Computed values

β-Si<sub>3</sub>N<sub>4</sub>, nitrogen self-interstitial (N<sub>i</sub>), charge +1, on the N site with 3 Si at 1.73 Å, atom: Si with 5 N at 1.72 to 1.87 Å, 1.9 Å from the defect by r²SCAN => ground-state partial charge on silicon from Bader analysis 3.12 e, change in Si Bader charge relative to the perfect crystal 0.04 e
the gas-phase ion-pair formation e⁻ + WO2Br2 → WO2Br⁺ + Br⁻ + e⁻ by ωB97M-V//ωB97X-D3(BJ) (remark: not checked against measurements) => thermodynamic threshold (T = 0 K) 10.04 eV
(10-10) surface of AlN with one NH<sub>2</sub> group bound to each outermost aluminum atom and one hydrogen atom to each outermost nitrogen atom, surface N atom (bonded to 3 Al, and to Al of the adsorbate; 1.7 Å below the adsorbate-free surface's top heavy atom) beside the adsorbed product of the step N-AlEt2* + NH3 → N-AlEt(NH2)* + C2H6 (earlier: AlEt3 monomer binds at N-H and loses Et as C2H6), adsorbed at an areal density of 1.08/nm² by r2SCAN+rVV10 (remark: the product may have lower forms) => shortest N-Al bond distance 1.88 Å, d<sub>max</sub>(N–Al) 1.90 Å, length of the N-Al bond to the adsorbed species 1.93 Å
diamond cubic Si, carbon–vacancy pair (CSi–VSi), charge +1, spin 1/2, about C3v symmetry, nucleus: Si with 3 Si at 2.34 to 2.37 Å, 4.34 Å from the atom with the most spin, mean of 3 alike by HSE06 (remark: sensitive to the k-mesh) => Voronoi spin population of the atom 0.009 electrons, p-projected spin magnetization within the atom's PAW sphere 0.003 electrons
amorphous InGaZnO<sub>4</sub> (a-InGaZnO<sub>4</sub>), In atom (neighbours O at 2.00, 2.05, 2.09 and 2.21 Å; nearest metal Zn at 2.96 Å; 2.36 Å from the defect) at an O vacancy (charge +2; the missing O was bonded to 3 In and 1 Zn; nearest metals In at 2.2 Å, Zn at 2.3 Å, In at 2.4 Å, In at 2.6 Å and Ga at 3.1 Å) by HSE06 on r2SCAN geometries (remark: such values missed their lab check, which had only other elements; a learned potential made the glass) => indium-115 quadrupolar coupling C_Q -420 MHz, electric-field-gradient (EFG) asymmetry η 0.64
Al<sub>2</sub>O<sub>3</sub> on the As-terminated In<sub>0.5</sub>Ga<sub>0.5</sub>As(001) surface, model's 3 As atoms bonded to one As, one Ga and one In in the In0.5Ga0.5As in a stack by PBEsol on HSE06 geometries (remark: atoms' shifts narrowly missed their lab check; one small model of the interface; the alloy is an ordered stand-in) => mean initial-state As 3d binding energy shift relative to the average in the In<sub>0.5</sub>Ga<sub>0.5</sub>As interior 0.04 eV, minimum initial-state ΔBE(As 3d) vs. mean line in the In<sub>0.5</sub>Ga<sub>0.5</sub>As interior -0.16 eV, highest initial-state As 3d binding-energy shift ΔE<sub>B</sub>, measured from the mean peak position inside the In<sub>0.5</sub>Ga<sub>0.5</sub>As 0.22 eV
CF<sub>2</sub>(ads) on clean Pt(111), adsorbed as the whole molecule, 0.94 per square nanometre by r2SCAN+rVV10 => net charge of the adsorbed species by Bader partitioning -0.15 e, Φ(with adsorbate) − Φ(without adsorbate) 0.03 eV
gas-phase reaction WBr4 → WBr3 + Br by ωB97M(2)//PBE0-D3(BJ) (remark: not checked against measurements) => ΔH<sub>r</sub>(T = 298 K) 317.2 kJ mol⁻¹
pristine W(110), reaction HfCp2Me2 → Hf(C5H5)2Me* + Me* (HfCp2Me2 = bis(cyclopentadienyl)dimethylhafnium) at a full inhibitor layer of 3-hexyne (bound by hexyne → C6H9* + ½ H2; 3.4 per nm²), supercell area 1.48 nm², p<sub>gas</sub> = 10 Pa by transition-state theory on rev-vdW-DF2//r2SCAN+rVV10 (remark: not checked against measurements; a product has no bond to the surface, and might desorb; with estimated vibrations) => log10 of the rate constant of the reverse reaction in s⁻¹ at 250 °C -1.3
gaseous Ir(O)H⁻, doublet, anion of: hydridooxoiridium by ωB97X-D3(BJ) => ω<sub>harm</sub> (mode 1 of 3, numbered by increasing wavenumber) 590 cm-1, ω<sub>harm</sub> (mode 2 of 3, numbered by increasing wavenumber) 934 cm-1, ω<sub>harm</sub> (mode 3 of 3, numbered by increasing wavenumber) 2117 cm-1
reaction [MoO<sub>2</sub>(OH)<sub>2</sub>(H<sub>2</sub>O)] + C<sub>2</sub>H<sub>4</sub>O<sub>3</sub> ⇌ [MoO<sub>2</sub>(C<sub>2</sub>H<sub>3</sub>O<sub>3</sub>)(OH)(H<sub>2</sub>O)] + H<sub>2</sub>O in aqueous solution, ligand, in any protonation state: glycolate by ωB97M-V/SMD//B3LYP-D4 with no outer waters (remark: not checked against measurements, and ωB97M-V/SMD's mean absolute error on binding constants is 8.1 log units) => base-10 logarithm of the equilibrium constant at 25 °C 1.6, Δ<sub>r</sub>G° at 25 °C -9.4 kJ mol⁻¹
cubic Mo<sub>3</sub>Si (space group Pm-3n), no deviation from stoichiometry by r2SCAN + transition-state theory with r2SCAN vibrations (remark: this method missed its lab check on diffusion in compounds; a lower path may exist) => local Arrhenius slope −k<sub>B</sub> ∂ln D/∂(1/T) at 300 °C for net-transport, non-tracer D of whole formula units 5.44 eV, base-10 logarithm of the diffusion coefficient for net transport of the compound as whole formula units, non-tracer, in cm²/s, at 100 °C -72.2, base-10 logarithm of the diffusion coefficient for net transport of the compound as whole formula units, non-tracer, in cm²/s, at 300 °C -46.5, base-10 logarithm of the diffusion coefficient for net transport of the compound as whole formula units, non-tracer, in cm²/s, at 400 °C -39.4, frequency factor D<sub>0</sub> for net diffusion of complete formula units, not tracer diffusion 20 cm²/s, ΔV* for diffusion of whole formula units (net transport, not tracer) 0.97 atomic volumes
decomposition of adsorbed Rh(CH<sub>2</sub>CHCH<sub>2</sub>)<sub>3</sub> to adsorbed Rh(CH<sub>2</sub>CHCH<sub>2</sub>)<sub>2</sub> and adsorbed CH<sub>2</sub>CHCH<sub>2</sub> on Rh(111) with 5.1 preadsorbed O atoms per nm², in-plane cell area 1.57 nm² by harmonic transition-state theory on r2SCAN+rVV10//rev-vdW-DF2 (remark: the same calculation in rev-vdW-DF2 missed its lab check on clean surfaces' barriers; only an estimate, as no saddle converged; the slab's lower magnetic state isn't used; may be too fast, as any rise to the separated fragments isn't counted) => log10 of the forward rate constant in s⁻¹ at 200 °C 7.8, log10 of the forward rate constant in s⁻¹ at 300 °C 8.6, log10 of the forward rate constant in s⁻¹ at 400 °C 9.2
pristine Cu(111), reaction [C4H9S]* + MoO2Cl2 → Cl* + [C4H9S]MoO2Cl at a full inhibitor layer of butanethiol (bound by BuSH → C4H9S* + ½ H2; 6.1 per nm²), A = 1.48 nm² per cell by optB88-vdW//r2SCAN+rVV10 (remark: not checked against measurements) => reaction energy from the separated reactants to the separated products 0.76 eV
N vacancy in the near-interface region of a SiO<sub>2</sub>/Si<sub>3</sub>N<sub>4</sub> heterostructure, 3-coordinated site (all Si) in amorphous Si<sub>3</sub>N<sub>4</sub>, 5.8 Å away from interface 1 by TASK (remark: one site in one model; shallow levels aren't counted; includes a wider rearrangement of the stack; probably a metastable form) => stable charge state at the VBM of amorphous Si<sub>3</sub>N<sub>4</sub> 1 e, defect charge state with the Fermi level at the conduction band edge of amorphous Si<sub>3</sub>N<sub>4</sub> -3 e
layered hexagonal (held flat) Ga0.75Sc0.25N with Al on 16.7% of the cation sites, stress-free, one quasi-random Ga28Sc12Al8N48 cell by r2SCAN+rVV10 (remark: not checked against measurements) => total energy difference with respect to the wurtzite phase 237.1 meV per formula unit
gaseous Ir(CO)(PMe3)⁻, singlet, anion of: carbonyl(trimethylphosphine)iridium by ωB97X-D3(BJ) => zero-point energy E<sub>ZP</sub> 3.325 eV
NH<sub>3</sub> adlayer on the Al-terminated Al<sub>3</sub>Ti (110) facet, in-plane cell area 1.4 nm² by harmonic free energies on optB88-vdW//rev-vdW-DF2 (remark: not checked against measurements; rough, and ignores reactions) => equilibrium surface density of the adlayer, 200 °C, 10 Pa NH<sub>3</sub> 0.0 per nm², equilibrium surface density of the adlayer, 300 °C, 10 Pa NH<sub>3</sub> 0.0 per nm², equilibrium surface density of the adlayer, 400 °C, 10 Pa NH<sub>3</sub> 0.0 per nm²
splitting of a free NI<sub>3</sub> molecule into neutral NI<sub>2</sub> and I fragments by ωB97M-V//ωB97X-D3(BJ) (remark: not checked against measurements) => dissociation energy at 0 K 0.95 eV
reaction ZrI4* + Si* → ZrI3* + SiI* on Si-terminated ZrSi2(021) (axes c < a < b) by RPBE//rev-vdW-DF2 => activation barrier from reactants adsorbed at infinite separation 0.71 eV
bare TiN(100) versus amorphous SiO<sub>2</sub> with 4.1 OH per nm², initial uptake of dicarbonyl(methylcyclopentadienyl)(nitrosyl)molybdenum after the inhibitor butanethiol (100 Pa; a layer with a one-molecule gap in each cell wherever it stays), gas-phase precursor at a pressure of 10 Pa by transition-state theory on optB88-vdW//r2SCAN+rVV10 (no better than guessing on published processes) (remark: r2SCAN+rVV10 missed its lab check on sticking probabilities; first steps on ideal surfaces, not a film's selectivity; one patch of a glass that a learned potential made; the slab has a lower form; this approach missed its lab check on selectivity; uptake on TiN(100) is rough) => base-10 logarithm of the TiN(100)-to-SiO<sub>2</sub> uptake rate ratio at 250 °C -10.4
the product complex of the gas-phase abstraction RuCl4 + SiH3 → RuCl3 + SiH3Cl, doublet by ωB97X-D3(BJ) => length of the extra ruthenium-silicon bond connecting the two reaction partners 2.21 Å, Ru–Si Mayer BO (additional inter-reactant bond) 0.90, ruthenium–hydrogen interatomic distance (shorter additional reactant–reactant bond) 1.59 Å, Ru-H Mayer bond index for the shorter of the additional bonds between the reactant fragments 0.61, Ru–H bond length for the longer additional bond between the two reactants 1.82 Å, Mayer bond order of the longer additional Ru-H bond between the two reactants 0.35
the gas-phase dissociative ionization e⁻ + Mo(C6H6)(CO)3 → Mo(C6H6)(CO)2⁺ + CO + 2 e⁻ by B2GP-PLYP-D3(BJ)//ωB97X-D3(BJ) (remark: not checked against measurements) => thermodynamic threshold (T = 0 K) 9.40 eV
splitting of a free N<sub>2</sub>H<sub>2</sub> molecule into neutral N<sub>2</sub>H and H fragments, parent molecule: diazene by B2GP-PLYP-D3(BJ)//ωB97X-D3(BJ) (remark: not checked against measurements) => dissociation energy at 0 K 2.53 eV
monoclinic HfO2 (space group P21/c), Br on O's site, on the O site with 3 Hf neighbours at a mean 2.08 Å, net spin 0 μB at charge +5 and 1 μB at charge +4 by r²SCAN (remark: it has rearranged away from the named sites; one charge is never the lowest (negative U); an unsure charge correction; one charge would lose its carrier to a band; the host also self-traps holes; such energies were too low in their lab check) => vertical hole photoionization energy of the defect in charge state +5 1.36 eV
gas-phase reaction RhCl(PF3)2 → Rh(PF3)2 + Cl by PBE0-D3(BJ) => initial-state Rh-Cl bond length for the ligand that is lost 2.232 Å, total Wiberg-Mayer bond order to the leaving ligand 0.53, k<sub>rel</sub> (relaxed force constant) of the bond undergoing dissociation 220 N/m, net Bader charge on the leaving group in the reactant -0.53 e, electronic dissociation energy to unrelaxed fragments 392 kJ mol⁻¹
gaseous Si(iPr)3, name: triisopropylsilicon by binary-encounter-Bethe (BEB) theory on Hartree-Fock orbitals with an ωB97M-V threshold (remark: not checked against measurements) => maximum total electron ionization cross section σ<sub>max</sub> 27.8 Å², electron ionization (EI) cross-section peak energy 72 eV
one Na atom on a free-standing 1H-MoSe<sub>2</sub> sheet with a MoSe3 vacancy complex cut from the top side, three Se neighbours of the missing Mo being absent, adsorbed state for incidence from below by r2SCAN+rVV10 => Bader charge on the Na atom 0.88 e, Hirshfeld spin population of Na, N↑ − N↓ 0.01 Bohr magnetons, net spin magnetization 1 Bohr magnetons, nearest-neighbor Na–Se distance 3.00 Å, nearest-neighbor Na–Mo distance 3.29 Å
TaCl<sub>5</sub>(a) + H(a) → TaCl<sub>4</sub>(a) + HCl(a) on Al<sub>3</sub>Ta(110) (Al-terminated) by RPBE//rev-vdW-DF2 (remark: this method puts whole depositions too far uphill; the program warned about an electronic state) => energy of reaction with all species adsorbed separately 0.20 eV
Hf<sub>0.5</sub>Zr<sub>0.5</sub>O<sub>2</sub> (polar orthorhombic Pca2₁) doped with Pb on 9.38% of the cation sublattice and charge-balanced by vacancies on 4.69% of O sites, fully relaxed Zr<sub>15</sub>Hf<sub>14</sub>Pb<sub>3</sub>O<sub>61</sub> supercell, one special quasi-random structure by HSE06 (remark: not checked against measurements) => theoretical band-gap energy (counting any defect levels) 4.1 eV
gaseous Fe(CO)(NO), name: carbonyl(nitrosyl)iron by ωB97M-V//ωB97X-D3(BJ) (remark: spin-contaminated) => Fe 3d contribution to the hole orbital after ionisation without geometry relaxation 70 %, O 2p contribution to the hole orbital after ionisation without geometry relaxation 11 %, N 2p contribution to the hole orbital after ionisation without geometry relaxation 10 %, C 2p contribution to the hole orbital after ionisation without geometry relaxation 8 %, RMS radius of the orbital vacated by vertical ionization 1.4 Å
amorphous In-Zn oxide (In:Zn = 1:1), Zn atom (bonded to 4 O at 1.89 to 2.01 Å), defect-free, quenched sample 4 by LAK on r2SCAN geometries (remark: such values missed their lab check; a learned potential made the glass) => ⁶⁷Zn quadrupolar coupling constant C_Q 26.3 MHz